1. low-density amorphous InGaZnO4 (4.75 g/cm³), O atom (bonded to 2 In and 1 Ga at 1.82 to 2.15 Å), defect-free, melt-quenched sample 2: LAK on r2SCAN geometries (remark: such values missed their lab check; a learned potential made the glass) ¹⁷O QCC (C_Q) 4.63 MHz